{"compound": "La₃W₂N₆", "space_group": "I4/mmm", "method": "HISS", "density of states within about 0.4 eV of the Fermi level [states/eV per atom]": 0.257}
{"compound": "ZrCuSiP", "space_group": "P4/nmm", "method": "WC", "remark": "doubtful", "density of states within about 0.4 eV of the Fermi level [states/eV per atom]": 0.179}
{"compound": "Hf2NbAl", "space_group": "P4/mmm", "system": "neutral Nb-on-Al antisite, 32-atom cell", "method": "DFT-HSE06", "density of states within about 0.4 eV of the Fermi level [states/eV per atom]": 0.797}
{"compound": "TaVPd₆", "space_group": "P4/mmm", "method": "SOGGA", "density of states within about 0.4 eV of the Fermi level [states/eV per atom]": 0.749, "largest spin moment on one atom [μB]": 1.907}